Relaxed structures from a DFT study of interstitial H near the interface of HfO2/SiO2 on Si0.75Ge0.25(001) strained to Si

They can include metastable forms and reference structures, such as a clean host or a free molecule. Learned potentials proposed many of the starting structures, and made any amorphous part.

A periodic cell (Ge22H5Hf33O130Si100, net moment 1 μB), relaxed in r2SCAN:
290
Lattice="10.8885 0 0 0 10.8885 0 1.0626 -0.3853 38.1647" pbc="T T T"
O 2.859 2.749 0.075
O 8.329 8.119 0.126
Si 4.062 3.85 0.223
Si 9.49 9.259 0.202
Si 1.609 1.735 0.325
Si 2.013 7.044 0.292
Si 4.09 9.371 0.271
Si 7.22 6.968 0.401
Si 7.517 1.786 0.483
Si 9.161 3.553 0.478
Ge 2.846 0.04 1.529
Si 0.261 8.124 1.494
Si 8.528 0.036 1.633
Si 5.694 2.758 1.601
Si 3.083 5.491 1.636
Ge 5.605 8.167 1.628
Ge 8.324 5.372 1.721
Ge 0.083 2.738 1.763
Si 4.313 1.355 2.928
Ge 1.575 4.192 2.994
Si 9.828 6.77 2.953
Si 1.542 9.504 2.959
Ge 7.038 9.595 2.967
Si 6.94 4.07 3.12
Si 4.354 6.788 3.103
Si 9.785 1.274 3.17
Ge 2.952 2.714 4.348
Ge 8.422 8.137 4.339
Si 5.63 0.022 4.367
Si 8.365 2.694 4.419
Si 0.219 5.488 4.428
Si 2.93 8.181 4.36
Si 5.676 5.448 4.494
Si 0.28 10.822 4.457
Si 6.996 1.347 5.744
Si 1.586 6.835 5.746
Si 1.61 1.343 5.792
Si 4.288 4.083 5.766
Si 9.755 4.072 5.772
Si 7.063 6.799 5.808
Si 4.304 9.526 5.76
Si 9.764 9.497 5.76
Ge 8.381 -0.019 7.12
Si 0.233 2.707 7.146
Ge 5.63 2.693 7.136
Ge 2.94 5.462 7.136
Si 5.677 8.16 7.144
Si 2.983 0.017 7.16
Si 8.429 5.446 7.163
Ge 0.199 8.127 7.162
Si 9.762 1.342 8.515
Si 1.588 4.078 8.513
Ge 7.02 4.089 8.533
Si 4.335 6.798 8.537
Ge 1.586 9.543 8.539
Si 7.035 9.495 8.525
Si 4.314 1.342 8.578
Si 9.747 6.772 8.588
Si 5.715 -0.03 9.893
Si 11.056 -0.023 9.914
Ge 8.38 2.662 9.938
Si 2.968 2.768 9.89
Si 5.649 5.44 9.931
Si 11.148 5.419 9.905
Si 8.38 8.163 9.927
Ge 2.976 8.15 9.953
Si 1.57 1.379 11.135
Si 9.761 4.085 11.225
Si 4.326 4.089 11.349
Si 1.577 6.776 11.324
Si 6.992 6.817 11.265
Si 4.389 9.54 11.279
Si 7.025 1.265 11.357
Si 9.71 9.512 11.355
Ge 2.991 0.102 12.511
Ge 11.061 2.633 12.55
Ge 8.422 5.485 12.593
Si 5.682 2.648 12.687
Si 2.983 5.5 12.709
Ge 5.677 8.157 12.744
Si 11.11 8.15 12.689
Si 8.348 -0.072 12.817
Si 7.253 3.884 13.855
Ge 1.572 4.04 13.891
Si 1.658 9.59 13.863
Si 4.321 1.325 14.094
Si 9.794 1.27 14.083
Si 9.752 6.807 14.084
Si 4.178 6.945 14.185
Ge 7.019 9.457 14.355
Si 10.928 5.173 15.244
Si 0.579 0.163 15.294
Si 2.669 2.5 15.254
Si 8.751 2.915 15.325
H 5.762 4.435 15.278
Si 3.231 8.786 15.367
Si 5.06 10.394 15.412
Si 8.183 7.714 15.609
Si 5.565 5.863 15.691
O 1.612 1.352 15.753
O 9.839 4.055 15.824
O 7.041 6.554 15.808
H 0.807 5.795 16.343
O 3.065 3.323 16.606
O 8.06 2.25 16.651
O 11.173 10.251 16.701
H 5.316 -0.069 16.819
O 2.444 8.651 16.837
O 8.796 7.997 17.114
O 4.932 5.82 17.191
Si 1.234 9.358 17.686
O 6.388 3.724 17.955
Si 7.734 2.815 18.136
Si 2.552 3.363 18.145
O 10.013 5.897 18.147
O 1.013 3.932 18.237
Si 9.728 7.476 18.349
Si 5.211 4.767 18.384
O 11.146 8.252 18.351
O 9.135 3.498 18.645
O 2.647 1.872 18.737
Si 10.449 4.473 18.801
O 3.757 4.206 18.866
O 1.901 10.244 18.869
O 7.276 1.639 19.137
O 5.893 5.583 19.591
Si 2.025 0.745 19.699
O 8.954 7.717 19.786
O 11.424 1.29 20.072
O 6.614 10.139 20.139
Si 7.448 0.64 20.394
O 10.68 4.724 20.372
O 9.054 0.367 20.532
O 2.891 0.575 21.05
Si 6.366 5.188 21.078
Si 10.329 1.067 21.213
O 7.813 4.535 21.309
Si 9.177 8.001 21.374
Hf 5.988 8.836 21.467
O 5.275 4.135 21.686
O 6.37 6.678 21.747
O 10.369 8.956 21.685
O 7.022 1.266 21.813
O 3.256 5.765 21.839
Hf 9.711 4.489 22.01
O 10.008 2.447 22.078
O 4.145 8.245 22.06
O 7.847 8.608 22.201
O 9.305 6.608 22.257
O 1.543 7.704 22.303
O 2.817 3.154 22.356
Si 3.863 4.369 22.394
O 10.934 0.276 22.498
Si 3.006 7.195 22.537
O 5.38 10.291 22.739
Hf 3.121 1.039 22.961
O 11.281 4.84 23.32
Hf 0.664 9.236 23.264
O 2.547 9.964 23.447
Hf 7.572 6.665 23.528
Hf 6.555 0.873 23.702
O 4.873 1.97 23.759
O 1.547 1.804 23.887
O 3.807 4.611 24.045
O 6.457 5.029 23.999
Hf 10.399 1.535 24.129
O 8.846 4.887 24.136
O 8.38 1.996 24.172
O 3.332 7.217 24.212
O 5.868 7.636 24.247
Hf 1.813 3.825 24.348
Hf 4.422 9.202 24.29
O 11.453 7.835 24.809
Hf 10.416 6.046 24.913
O 10.613 10.596 24.899
O 8.728 7.481 24.973
O 6.198 10.165 25.054
O 3.689 0.34 25.214
Hf 7.484 3.622 25.185
Hf 5.024 5.936 25.162
O 10.975 3.077 25.425
O 1.362 5.485 25.645
O 6.56 1.684 25.715
Hf 4.523 2.206 25.889
O 2.691 3.003 26.065
O 5.567 4.019 26.102
Hf 2.139 7.324 26.172
O 3.698 8.78 26.192
O 6.691 6.269 26.497
O 3.742 6.035 26.679
O 8.579 9.776 26.697
O 9.774 6 26.786
Hf 6.791 -0.244 26.923
O 1.432 0.773 27.011
Hf 8.279 7.594 26.964
O 1.259 9.116 27.031
Hf 10.501 10.418 26.952
O 7.98 3.758 27.076
Hf 2.998 10.476 27.065
O 9.903 1.452 27.192
Hf 0.917 2.713 27.324
O 4.673 0.883 27.511
O 6.472 8.812 27.718
Hf 6.493 4.913 28.066
O 1.926 6.906 28.235
O 9.95 7.949 28.196
O 7.248 1.131 28.355
O 10.371 3.909 28.368
Hf 8.858 2.491 28.541
O 2.223 3.791 28.48
O 4.887 3.66 28.62
Hf 3.357 5.473 28.656
O 8.005 6.169 28.725
Hf 9.937 5.85 28.921
O 5.206 6.382 29.014
O 2.752 9.719 29.025
O 10.606 10.334 29.037
Hf 0.816 8.509 29.141
Hf 5.582 1.876 29.368
O 0.911 1.865 29.507
O 7.284 3.465 29.569
Hf 5.748 8.323 29.552
O 5.393 10.477 29.819
O 3.713 1.499 30.056
O 11.055 6.931 30.278
O 9.264 1.875 30.435
Hf 2.345 2.965 30.358
O 2.89 5.107 30.542
O 7.367 8.198 30.526
Hf 10.887 0.486 30.746
Hf 3.589 10.354 30.679
O 9.524 4.659 30.899
O 4.384 8.461 31.047
O 0.907 9.355 31.048
O 5.839 2.493 31.398
Hf 7.917 3.234 31.557
O 1.934 0.847 31.76
O 1.042 3.679 31.812
Si 10.563 4.494 32.116
Si 7.696 8.397 32.095
O 3.491 3.372 32.228
O 7.059 4.921 32.226
Hf 11.15 7.859 32.301
O 9.867 0.083 32.433
O 2.378 7.202 32.421
O 9.157 7.837 32.362
O 7.445 9.945 32.463
Hf 2.5 5.174 32.618
Si 4.819 2.59 32.672
O 7.792 1.696 32.79
O 11.219 5.803 32.784
O 6.485 7.583 32.911
O 3.197 9.826 32.859
O 4.248 1.106 33.041
Si 8.393 0.235 33.076
Si 2.735 0.465 33.148
O 4.71 5.933 33.096
Hf 4.039 7.941 33.12
O 9.742 3.572 33.212
Si 6.36 5.929 33.243
O 5.432 3.306 34.004
O 11.189 8.709 34.092
O 1.912 0.767 34.466
O 2.427 5.171 34.578
O 8.251 0.044 34.699
O 7.174 5.827 34.654
Si 9.967 3.417 34.874
O 3.403 7.587 34.976
O 11.497 2.871 35.207
O 8.778 2.486 35.415
O 9.627 4.897 35.414
O 9.25 7.454 35.394
O 3.479 2.53 35.479
Si 5.106 2.782 35.53
Si 10.75 8.12 35.521
Si 1.946 1.95 35.585
Si 8.479 6.045 35.611
Si 2.428 6.422 35.6
Si 7.795 1.218 35.71
O 6.183 1.546 35.664
O 11.809 6.953 35.881
O 5.446 3.776 36.78
O 10.815 9.195 36.769
O 1.856 1.257 37.046
O 2.84 5.842 37.065
O 7.867 5.966 37.112
O 8.123 0.745 37.21
H 5.806 9.553 37.228
H 10.726 3.601 37.326
O 4.039 7.885 37.963

A periodic cell (Ge22H5Hf33O130Si100, charge +1), relaxed in r2SCAN:
290
Lattice="10.8885 0 0 0 10.8885 0 1.0626 -0.3853 38.1647" pbc="T T T"
O 2.834 2.781 0.092
O 8.301 8.152 0.139
Si 4.043 3.876 0.217
Si 9.47 9.283 0.195
Si 1.586 1.762 0.323
Si 1.991 7.069 0.286
Si 4.06 9.405 0.268
Si 7.198 6.992 0.395
Si 7.498 1.816 0.478
Si 9.137 3.587 0.477
Ge 2.82 0.071 1.534
Si 0.236 8.149 1.492
Si 8.51 0.067 1.628
Si 5.672 2.787 1.601
Si 3.064 5.521 1.631
Ge 5.578 8.195 1.617
Ge 8.296 5.402 1.728
Ge 0.057 2.768 1.758
Si 4.286 1.389 2.928
Ge 1.547 4.228 2.984
Si 9.8 6.804 2.953
Si 1.511 9.536 2.959
Ge 7.009 9.63 2.954
Si 6.907 4.105 3.126
Si 4.325 6.824 3.099
Si 9.757 1.309 3.167
Ge 2.921 2.752 4.342
Ge 8.39 8.176 4.332
Si 5.604 0.056 4.362
Si 8.336 2.727 4.418
Si 0.192 5.521 4.424
Si 2.901 8.215 4.359
Si 0.25 -0.031 4.457
Si 5.638 5.49 4.498
Si 6.966 1.381 5.743
Si 1.555 6.869 5.744
Si 1.577 1.384 5.787
Si 4.246 4.122 5.768
Si 9.724 4.11 5.767
Si 7.026 6.849 5.805
Si 9.729 9.536 5.759
Si 4.275 9.564 5.756
Ge 8.348 0.018 7.125
Si 2.954 0.06 7.149
Ge 5.599 2.736 7.126
Si 11.086 2.744 7.146
Ge 2.895 5.497 7.146
Si 8.389 5.488 7.147
Si 5.646 8.212 7.153
Ge 11.054 8.163 7.155
Si 9.727 1.383 8.518
Si 1.533 4.117 8.53
Ge 6.988 4.133 8.523
Si 4.305 6.835 8.529
Ge 1.554 9.587 8.522
Si 4.282 1.39 8.566
Si 9.695 6.814 8.572
Si 7.001 9.55 8.55
Si 11.026 0.015 9.905
Si 5.684 0.054 9.91
Ge 8.344 2.716 9.938
Si 2.936 2.804 9.886
Si 5.62 5.482 9.928
Si 11.058 5.454 9.907
Ge 2.947 8.194 9.932
Si 8.348 8.196 9.937
Si 1.541 1.414 11.125
Si 4.298 4.13 11.34
Si 9.689 4.126 11.274
Si 1.497 6.836 11.264
Si 6.968 6.835 11.281
Si 4.353 9.597 11.256
Si 9.678 9.56 11.349
Si 6.986 1.364 11.388
Ge 2.955 0.132 12.501
Ge 11.043 2.671 12.54
Si 2.87 5.521 12.616
Ge 8.343 5.504 12.693
Ge 5.683 8.241 12.719
Si 11.082 8.194 12.679
Si 8.319 -0.007 12.792
Si 5.631 2.737 12.766
Ge 1.547 4.069 13.898
Si 1.67 9.59 13.861
Si 4.014 7.078 13.978
Si 4.279 1.332 14.093
Si 9.801 1.283 14.056
Si 7.092 4.009 14.13
Si 9.758 6.851 14.096
Ge 7.031 9.54 14.357
H 4.888 5.937 14.645
Si 2.638 2.504 15.248
Si 0.566 0.152 15.306
Si 10.924 5.209 15.264
Si 8.783 2.9 15.355
Si 3.256 8.812 15.41
Si 5.067 10.435 15.433
Si 6.09 5.532 15.605
Si 8.274 7.861 15.629
O 1.565 1.371 15.745
O 9.832 4.085 15.823
O 7.03 6.798 15.838
H 0.807 5.823 16.363
O 3.056 3.31 16.589
O 8.204 2.149 16.68
O 11.18 10.227 16.704
H 5.302 -0.024 16.839
O 2.453 8.64 16.844
O 5.17 5.375 16.911
O 8.877 8.048 17.14
Si 1.249 9.354 17.709
O 6.491 3.513 18.023
Si 2.583 3.358 18.142
Si 7.875 2.673 18.185
O 1.066 3.966 18.245
O 10.017 5.883 18.165
Si 5.329 4.596 18.335
Si 9.769 7.471 18.389
O 11.199 8.228 18.382
O 2.675 1.873 18.739
O 9.233 3.439 18.663
O 3.831 4.187 18.807
Si 10.5 4.473 18.838
O 1.94 10.254 18.851
O 7.437 1.469 19.134
O 5.977 5.525 19.475
Si 2.059 0.744 19.71
O 8.989 7.718 19.806
O 0.561 1.272 20.064
O 6.666 10.042 20.155
Si 7.53 0.516 20.433
O 10.727 4.727 20.399
O 9.13 0.245 20.598
O 2.93 0.555 21.044
Si 6.403 5.162 21.006
Si 10.385 1.02 21.233
O 7.842 4.493 21.253
Si 9.197 7.977 21.405
Hf 5.996 8.785 21.507
O 5.286 4.133 21.609
O 6.4 6.644 21.678
O 10.379 8.934 21.733
O 7.075 1.189 21.817
O 3.255 5.734 21.827
Hf 9.724 4.447 22.023
O 4.142 8.206 22.012
O 10.031 2.404 22.072
O 9.32 6.564 22.247
O 7.866 8.563 22.236
O 2.856 3.118 22.333
O 1.548 7.672 22.315
Si 3.888 4.344 22.366
O 11.035 0.259 22.508
Si 3.015 7.166 22.53
O 5.377 10.269 22.75
Hf 3.154 1.014 22.968
O 11.301 4.802 23.317
Hf 0.693 9.21 23.291
Hf 7.59 6.634 23.518
O 2.583 9.931 23.452
Hf 6.578 0.834 23.714
O 4.905 1.946 23.756
O 1.59 1.791 23.902
O 3.839 4.584 24.019
O 6.475 5.001 23.977
Hf 10.435 1.516 24.14
O 8.866 4.85 24.118
O 8.409 1.965 24.172
O 3.354 7.196 24.204
O 5.88 7.613 24.192
Hf 1.847 3.807 24.349
Hf 4.432 9.185 24.307
O 11.468 7.806 24.826
Hf 10.435 6.014 24.914
O 10.636 10.575 24.901
O 8.742 7.442 24.962
Hf 5.041 5.911 25.145
O 6.219 10.133 25.062
O 3.713 0.319 25.216
Hf 7.502 3.591 25.177
O 11 3.058 25.425
O 1.385 5.46 25.64
O 6.583 1.657 25.716
Hf 4.544 2.185 25.895
O 2.717 2.99 26.068
O 5.588 3.998 26.084
Hf 2.159 7.299 26.181
O 3.717 8.756 26.202
O 6.703 6.256 26.477
O 3.764 6.009 26.67
O 8.598 9.753 26.691
O 9.792 5.976 26.782
Hf 6.813 -0.265 26.932
O 1.45 0.757 27.01
Hf 8.298 7.573 26.958
O 1.279 9.1 27.034
Hf 10.517 10.4 26.96
O 7.996 3.741 27.066
Hf 3.013 10.458 27.074
O 9.919 1.434 27.191
Hf 0.936 2.696 27.33
O 4.69 0.866 27.514
O 6.494 8.791 27.721
Hf 6.509 4.9 28.052
O 1.947 6.886 28.237
O 9.972 7.93 28.187
O 7.264 1.114 28.358
O 10.386 3.894 28.367
Hf 8.874 2.476 28.54
O 2.24 3.771 28.484
O 4.904 3.644 28.6
Hf 3.378 5.451 28.656
O 8.019 6.158 28.709
Hf 9.951 5.834 28.921
O 5.224 6.365 29.009
O 2.764 9.706 29.031
O 10.616 10.317 29.038
Hf 0.832 8.494 29.143
Hf 5.596 1.864 29.366
O 0.92 1.848 29.505
O 7.295 3.454 29.561
Hf 5.763 8.305 29.553
O 5.407 10.462 29.816
O 3.727 1.49 30.057
O 11.067 6.918 30.279
O 9.274 1.866 30.436
Hf 2.351 2.948 30.365
O 2.906 5.092 30.542
O 7.38 8.185 30.529
Hf 10.894 0.473 30.749
Hf 3.607 10.345 30.681
O 9.53 4.655 30.894
O 4.396 8.45 31.048
O 0.912 9.345 31.05
O 5.845 2.491 31.396
Hf 7.922 3.228 31.554
O 1.942 0.843 31.76
O 1.046 3.674 31.81
Si 10.568 4.49 32.112
Si 7.704 8.388 32.099
O 3.491 3.36 32.234
O 7.065 4.914 32.227
Hf 11.155 7.852 32.301
O 9.873 0.077 32.438
O 2.384 7.196 32.419
O 9.163 7.826 32.37
O 7.453 9.936 32.468
Hf 2.505 5.168 32.616
Si 4.825 2.585 32.671
O 7.796 1.691 32.79
O 11.225 5.797 32.785
O 6.488 7.575 32.911
O 3.206 9.822 32.858
O 4.258 1.101 33.046
Si 8.398 0.23 33.078
Si 2.743 0.46 33.147
O 4.712 5.926 33.097
Hf 4.046 7.935 33.117
O 9.742 3.571 33.209
Si 6.362 5.922 33.241
O 5.434 3.308 34.002
O 11.194 8.709 34.092
O 1.917 0.767 34.465
O 2.424 5.172 34.581
O 8.25 0.047 34.703
O 7.173 5.823 34.656
Si 9.964 3.421 34.868
O 3.405 7.588 34.977
O 11.492 2.873 35.209
O 8.774 2.494 35.416
O 9.627 4.9 35.414
O 9.249 7.458 35.4
O 3.475 2.534 35.486
Si 5.102 2.788 35.526
Si 10.749 8.125 35.518
Si 1.942 1.954 35.578
Si 8.479 6.047 35.606
Si 2.426 6.428 35.595
Si 7.791 1.226 35.705
O 6.178 1.554 35.67
O 11.81 6.962 35.891
O 5.436 3.786 36.779
O 10.805 9.205 36.767
O 1.844 1.269 37.046
O 2.837 5.855 37.069
O 7.866 5.974 37.112
O 8.111 0.762 37.214
H 5.775 9.594 37.228
H 10.708 3.647 37.332
O 4.004 7.923 37.968

A periodic cell (Ge22H5Hf33O130Si100, charge +1), relaxed in r2SCAN:
290
Lattice="10.8885 0 0 0 10.8885 0 1.0626 -0.3853 38.1647" pbc="T T T"
O 2.838 2.767 0.088
O 8.306 8.137 0.138
Si 4.046 3.862 0.223
Si 9.473 9.27 0.203
Si 1.589 1.75 0.324
Si 1.995 7.057 0.293
Si 4.065 9.391 0.282
Si 7.201 6.979 0.401
Si 7.5 1.803 0.485
Si 9.139 3.573 0.486
Ge 2.821 0.058 1.542
Si 0.239 8.136 1.502
Si 8.51 0.052 1.637
Si 5.673 2.773 1.609
Si 3.066 5.506 1.639
Ge 5.582 8.178 1.63
Ge 8.297 5.388 1.735
Ge 0.061 2.752 1.764
Si 4.288 1.375 2.938
Ge 1.551 4.211 2.995
Si 9.802 6.789 2.963
Si 1.514 9.522 2.971
Ge 7.013 9.613 2.968
Si 6.91 4.09 3.136
Si 4.33 6.806 3.112
Si 9.761 1.293 3.177
Ge 8.394 8.159 4.348
Si 5.606 0.04 4.373
Ge 2.924 2.736 4.356
Si 8.339 2.712 4.429
Si 0.195 5.505 4.435
Si 2.905 8.199 4.37
Si 5.644 5.471 4.516
Si 0.252 10.842 4.472
Si 1.582 1.368 5.805
Si 6.969 1.365 5.754
Si 4.25 4.103 5.786
Si 9.728 4.094 5.781
Si 7.033 6.829 5.827
Si 1.559 6.852 5.756
Si 4.278 9.547 5.77
Si 9.733 9.517 5.775
Ge 8.348 0 7.138
Ge 5.603 2.713 7.145
Si 2.958 0.041 7.168
Si 0.201 2.731 7.163
Ge 2.898 5.48 7.162
Si 8.403 5.47 7.174
Ge 11.06 8.144 7.171
Si 5.647 8.193 7.169
Si 9.728 1.365 8.529
Ge 6.99 4.115 8.54
Si 4.303 6.819 8.55
Ge 1.557 9.566 8.543
Si 4.287 1.366 8.591
Si 1.534 4.107 8.551
Si 9.715 6.797 8.604
Si 7.001 9.533 8.565
Si 5.684 0.022 9.941
Si 11.023 -0.006 9.918
Si 2.938 2.79 9.9
Si 5.624 5.466 9.943
Si 8.353 8.182 9.949
Ge 8.346 2.691 9.951
Si 11.088 5.449 9.957
Ge 2.944 8.175 9.961
Si 1.544 1.391 11.133
Si 9.692 4.106 11.282
Si 1.538 6.818 11.344
Si 6.976 6.824 11.291
Si 4.364 9.553 11.294
Si 7 1.327 11.409
Si 4.299 4.11 11.352
Si 9.683 9.537 11.369
Ge 2.94 0.094 12.511
Ge 11.032 2.638 12.544
Si 2.971 5.539 12.694
Ge 8.33 5.47 12.69
Si 11.07 8.183 12.724
Si 8.328 -0.043 12.828
Si 5.655 2.729 12.754
Ge 5.673 8.181 12.757
Ge 1.521 4.101 13.86
Si 1.633 9.607 13.91
Si 4.304 1.307 14.071
Si 9.763 1.308 14.093
Si 9.7 6.838 14.114
Si 6.991 4.086 14.15
Si 4.218 6.905 14.194
Ge 7.011 9.495 14.379
Si 2.604 2.477 15.116
Si 0.552 0.199 15.348
Si 8.702 2.954 15.342
Si 10.89 5.207 15.26
Si 5.817 5.712 15.424
Si 3.242 8.76 15.377
Si 5.039 10.404 15.434
Si 8.183 7.783 15.677
O 1.568 1.431 15.808
O 9.811 4.081 15.83
O 6.981 6.704 16.005
H 3.735 4.105 16.448
H 0.797 5.797 16.36
O 3.064 3.37 16.577
O 8.157 2.18 16.675
H 5.271 -0.033 16.836
O 4.995 5.179 16.793
O 2.455 8.619 16.843
O 11.204 10.269 16.752
O 8.859 8.049 17.15
Si 1.264 9.336 17.708
O 6.497 3.545 18.085
Si 7.869 2.68 18.187
Si 2.546 3.347 18.23
O 10.008 5.885 18.169
O 1.058 3.959 18.255
Si 5.327 4.617 18.305
Si 9.758 7.478 18.385
O 11.194 8.222 18.375
O 2.666 1.832 18.678
O 9.24 3.424 18.671
O 3.824 4.165 18.803
Si 10.475 4.481 18.846
O 1.961 10.213 18.875
O 7.429 1.471 19.127
O 5.918 5.609 19.419
Si 2.068 0.711 19.703
O 8.986 7.724 19.808
O 0.583 1.274 20.053
O 6.669 10.049 20.145
Si 7.538 0.518 20.422
O 10.734 4.732 20.399
O 9.142 0.253 20.567
Si 6.391 5.209 20.947
O 2.961 0.576 21.024
Si 10.389 1.03 21.214
O 7.833 4.536 21.172
Si 9.189 7.991 21.403
Hf 5.989 8.806 21.5
O 5.282 4.174 21.556
O 6.395 6.673 21.648
O 10.367 8.95 21.738
O 7.095 1.184 21.814
O 3.244 5.753 21.808
O 10.021 2.416 22.043
Hf 9.699 4.457 22.011
O 4.134 8.224 21.998
O 9.311 6.575 22.242
O 7.858 8.579 22.235
O 2.871 3.131 22.3
Si 3.892 4.366 22.34
O 1.54 7.69 22.305
O 11.036 0.276 22.492
Si 3.008 7.184 22.517
O 5.362 10.293 22.744
Hf 3.166 1.029 22.957
O 11.288 4.802 23.297
Hf 0.689 9.227 23.286
O 2.579 9.951 23.437
Hf 7.579 6.652 23.507
Hf 6.581 0.843 23.71
O 4.911 1.964 23.748
O 1.594 1.811 23.875
O 3.839 4.602 23.993
O 6.468 5.015 23.957
Hf 10.437 1.533 24.124
O 8.856 4.859 24.097
O 8.411 1.982 24.161
O 3.347 7.212 24.191
O 5.871 7.627 24.176
Hf 1.848 3.824 24.33
Hf 4.424 9.202 24.299
O 11.46 7.82 24.816
Hf 10.428 6.025 24.896
O 8.735 7.45 24.949
O 10.637 10.596 24.89
Hf 5.036 5.922 25.132
O 6.219 10.142 25.053
O 3.715 0.331 25.205
Hf 7.495 3.604 25.167
O 11.004 3.067 25.411
O 1.382 5.473 25.616
O 6.584 1.667 25.707
Hf 4.543 2.194 25.892
O 2.718 3.005 26.048
O 5.582 4.009 26.066
Hf 2.153 7.31 26.17
O 3.712 8.767 26.192
O 6.701 6.263 26.462
O 3.758 6.018 26.655
O 8.6 9.763 26.681
O 9.792 5.985 26.765
Hf 6.814 -0.258 26.926
Hf 8.297 7.581 26.95
O 1.455 0.769 26.999
O 1.276 9.111 27.025
Hf 10.517 10.414 26.951
O 7.993 3.751 27.054
Hf 3.013 10.465 27.071
O 9.922 1.447 27.184
Hf 0.936 2.707 27.318
O 4.692 0.87 27.506
O 6.497 8.797 27.713
Hf 6.508 4.908 28.041
O 1.943 6.893 28.224
O 9.969 7.934 28.18
O 7.267 1.123 28.348
O 10.387 3.905 28.355
Hf 8.874 2.487 28.534
O 2.243 3.777 28.471
O 4.908 3.646 28.582
Hf 3.375 5.46 28.647
O 8.018 6.167 28.696
Hf 9.951 5.843 28.914
O 5.222 6.371 28.996
O 2.764 9.715 29.024
O 10.616 10.325 29.028
Hf 0.829 8.502 29.138
Hf 5.599 1.872 29.362
O 0.92 1.857 29.496
Hf 5.764 8.312 29.548
O 7.296 3.465 29.554
O 5.41 10.469 29.808
O 3.729 1.497 30.046
O 11.068 6.924 30.269
O 9.275 1.874 30.426
Hf 2.352 2.956 30.357
O 2.908 5.097 30.531
O 7.379 8.186 30.524
Hf 10.896 0.48 30.742
Hf 3.61 10.352 30.676
O 9.532 4.661 30.886
O 4.398 8.457 31.04
O 0.907 9.352 31.043
O 5.845 2.5 31.389
Hf 7.924 3.236 31.551
O 1.943 0.849 31.751
O 1.048 3.681 31.801
Si 10.57 4.496 32.107
Si 7.705 8.392 32.094
O 3.494 3.367 32.225
O 7.066 4.92 32.224
Hf 11.157 7.859 32.302
O 9.874 0.085 32.429
O 2.386 7.202 32.413
O 9.165 7.83 32.361
O 7.456 9.941 32.459
Hf 2.508 5.174 32.613
Si 4.826 2.591 32.667
O 7.797 1.695 32.779
O 11.227 5.803 32.777
O 3.205 9.827 32.848
O 6.49 7.581 32.909
O 4.258 1.104 33.031
Si 8.399 0.235 33.072
Si 2.743 0.466 33.14
O 4.714 5.931 33.09
Hf 4.046 7.94 33.117
O 9.744 3.576 33.202
Si 6.364 5.927 33.24
O 5.433 3.31 34
O 11.19 8.711 34.092
O 1.918 0.771 34.457
O 2.429 5.176 34.574
O 8.253 0.05 34.696
O 7.174 5.826 34.655
Si 9.967 3.422 34.865
O 3.406 7.59 34.972
O 11.495 2.874 35.203
O 8.777 2.493 35.407
O 9.628 4.901 35.409
O 9.249 7.457 35.397
O 3.478 2.532 35.479
Si 5.105 2.786 35.526
Si 10.748 8.124 35.52
Si 1.945 1.954 35.577
Si 8.479 6.046 35.609
Si 2.428 6.427 35.596
Si 7.795 1.225 35.705
O 6.182 1.552 35.661
O 11.81 6.959 35.881
O 5.438 3.778 36.782
O 10.807 9.197 36.773
O 1.847 1.265 37.043
O 2.838 5.853 37.067
O 7.867 5.968 37.113
O 8.116 0.761 37.211
H 5.783 9.581 37.243
H 10.704 3.628 37.336
O 4.011 7.909 37.974
